Simulation summary

Re3Ir [I4/mmm], neutral Ir-on-Re antisite (site 1 of 2), 32-atom cell | DFT-r2SCAN | near-Fermi-level density of states (DOS, window half-width ≈ 0.4 eV) 0.739 states/eV per atom